First-principles data

[r2SCAN meta-GGA] tetragonal ordered YSc2.5Ga0.5N4 [No. 123]: ΔEf = -1.79 eV per atom
[DFT (PBE)] orthorhombic CSi2Sn [No. 25]: ΔEf = 0.45 eV per atom
[DFT-LDA] hexagonal Co6IrNi [No. 187] (remark: doubtful: it includes the strain energy of another functional's geometry): ΔEf = 0.04 eV per atom
[DFT (PBE)] Ta2Nb4C3 [C2/m], C2/m order with 44% unlike pairs (remark: doubtful: it includes the strain energy of another functional's geometry): ΔEf = -0.58 eV per atom
[PET-OMat-S (machine-learned potential)] CoNi2Cu [P-6m2]: ΔEf = 0.02 eV per atom
[r2SCAN+D3(BJ)] Mo2SSe2Te [Pm]: ΔEf = -0.69 eV per atom
[DFT (PBEsol)] rhombohedral C2TaV [No. 166]: ΔEf = -0.55 eV per atom
[DFT-LDA] hexagonal ordered W0.5Mo0.5SSe [No. 187] (remark: doubtful: it includes the strain energy of another functional's geometry): ΔEf = -0.83 eV per atom